First-principles data

1. Cs2LiNd(BO3)2 [Pbcm]: r2SCAN valence-band separation E_v1 − E_v2 0.00 eV
2. ordered Mg0.25Cd0.75O [Pmmm]: r2SCAN calculated minimum direct band gap 0.60 eV